Calculated properties

We ran HSE06@PBE on a (11-20) slab of lonsdaleite Si (film thickness: 9.6 Å, termination: H) and found that its electron affinity is 3.2 eV.
We ran HSE06@PBE on a (11-20) slab of GaAlAsSb (P3m1, no. 156) (film 6.2 angstroms in thickness) and found that its calculated smallest direct gap is 1.410 eV.
We ran HSE06@PBE on the (110) surface of zinc-blende GaP (F-43m) (7.8 Å film) and found that its electron affinity is 3.9 eV. As measured, the (110) surface of GaP (F-43m) has an electron affinity of 3.45 eV (single crystal, (110) face, cleaved surface, approximate preliminary value, photoemission).
We ran DFT-PBEsol on Rh2CoNiTi3Al (Amm2) (remark: doubtful) and found that its largest spin moment on one atom is 0.868 μB.
When Se-site Cl (ClSe) (site 2 of 2) in InGa3Se2S2 (P3m1, no. 156) (1 in every 8 substituted) is calculated with PBE+D3(BJ), the lattice constant a is 3.752 Å, the lattice constant c is 15.85 Å, the mean distance from the doped site to its 3 nearest neighbours is 2.594 Å and the change in volume per atom is -0.121 %.
We ran DFT-PBEsol on Li4TeSeO8 (Amm2, no. 38) and found that its energy of mixing from Li2SeO4 and Li2TeO4 in the Cmcm structure is 6.568 meV/atom.
We ran SevenNet-0 (machine-learned potential) on a neutral H interstitial in CsRb3H4 (Pm-3m) (32-atom cell, from the pure elements) and found that its formation energy is 0.6 eV.
When a (10-11) slab of AlB2 (P6/mmm, no. 191) (film 12.2 angstroms in thickness) is calculated with DFT-PBEsol, the work function is 4.6 eV.